Simulation summary

MACE-MPA-0 (machine-learned potential) run on Ga3Al5N7As (Cm, monoclinic), neutral V_N (site 1 of 7), 32-atom supercell, elemental reference states finished: ΔEf = 4.98 eV
DFT-PBEsol run on MgVF6 (R-3) finished: spin polarization near the Fermi level = 99.78 %, maximum site-projected spin moment = 0.834 μ_B
DFT-r2SCAN run on Sr2Pd3AuGa4 (P-4m2, tetragonal), neutral V_Sr, periodic cell with 30 atoms finished: average outward movement of the atoms coordinating the defect site = -0.041 Å, largest displacement of a host atom = 0.162 Å
MACE-MPA-0 (machine-learned potential) run on Mn5PtC2 (Immm) (remark: doubtful: the cell is unstable against strain in DFT) finished: bulk modulus K = 205 GPa
DFT-r2SCAN run on TaMnIrRh (I-4m2, tetragonal), neutral V_Mn, periodic cell with 32 atoms (remark: doubtful) finished: total magnetic moment per cell = 3.634 μ_B
r2SCAN+D3(BJ) run on ordered In0.5Al0.5P (Cm, monoclinic), neutral P_In (site 1 of 3), 36-atom supercell, elemental reference states (remark: doubtful: it includes the strain energy of another functional's geometry) finished: ΔEf = 2.53 eV
DFT-PBEsol run on TaV2Ge6 (0 0 1) surface (C222, orthorhombic), d_slab = 6.6 Å finished: work function = 4.44 eV
DFT-HSE06 run on BaSrNCl (11-20) surface (R3m, rhombohedral), d_slab = 11.8 Å finished: calculated direct band gap = 1.694 eV
N12 run on Sc6Cd5Si (Cmmm, orthorhombic) (remark: doubtful: it includes the strain energy of another functional's geometry) finished: E_form = -0.33 eV atom⁻¹
B1WC run on InRhF6 (R-3) finished: calculated largest spacing between adjacent energy levels near the Fermi level = 3.512 eV, calculated energy gap between occupied and unoccupied states = 3.512 eV
WC run on W5Ag2 (C2/m), (110) surface, 8.7 Å film finished: work function = 4.64 eV
DFT-PBEsol run on ScCo4Sn2Ge4 (1 0 0) surface (I-42m, tetragonal), d_slab = 9.7 Å finished: density of electronic states g(E) within roughly 0.2 eV on either side of the Fermi level = 0.663 states/eV per atom